First-principles data

| crystal | symmetry | theory | result |
|---|---|---|---|
| Sr$_{8}$Bi$_{4}$OF$_{2}$ | I4/mmm | r2SCAN+rVV10 | n-type DOS effective mass 0.97 m0; effective density of states in the conduction band at 300 K 2.4e+19 cm⁻³; CB1–CB2 separation 0.00 eV; hole effective mass m$_{p}$* 0.43 m0; hole density-of-states effective mass 1.2 m0; VB effective density of states at 300 K 3.1e+19 cm⁻³ |
| NbBr$_{2}$Cl$_{2}$ | Immm | r2SCAN+rVV10 shifted to the HSE06 gap | refractive index along the a axis at 589 nm 2.75; refractive index n along [010] at λ = 589 nm 2.53; n$_{c}$(589 nm) 2.27 |